| formula | symmetry | case | functional | result |
|---|---|---|---|---|
| InGaAl2Se6 | P-3m1 | -1.5% biaxial strain in the (10-10) plane | vdW-DF-cx | average DOS within approximately ±0.2 eV of the Fermi level 0.346 states/eV per atom |
| cubic ThRh2 | Fd-3m | - | DFT-LDA | average DOS within approximately ±0.2 eV of the Fermi level 0.915 states/eV per atom |
| tetragonal IrCo2Ni | P4/mmm | - | WC | average DOS within approximately ±0.2 eV of the Fermi level 1.533 states/eV per atom; ⟨vF⟩ 2.577 10⁵ m/s; spin polarisation in the vicinity of the Fermi level -33.68 %; maximum local spin moment 1.538 μ_B |
| hexagonal ZrN | P63/mmc | under biaxial strain of -3% in the (0001) plane | r2SCAN meta-GGA | average DOS within approximately ±0.2 eV of the Fermi level 0.282 states/eV per atom |